TiN(100) (clean surface), C atom (bonded to 3 F and C) of intact adsorbed CF3COOH, at a coverage of 0.86/nm² by r2SCAN+rVV10 (remark: at best metastable, as a reacted form is lower) → minimum C–F bond length 1.32 Å, length of the longest carbon–fluorine bond 1.37 Å, C-C bond distance 1.54 Å, vertical distance above the highest heavy atom of the adsorbate-free surface 2.6 Å
solution-phase reaction CH3C(O)OOH + SiH(OH)3 → CH3COOH + Si(OH)4 (solvent: water), 1 M undissociated species in pure water, implicit solvent only by r2SCAN-D4/SMD//B3LYP-D4 (remark: checked against only a few measurements) → ΔG of reaction (25 °C) -438.6 kJ mol⁻¹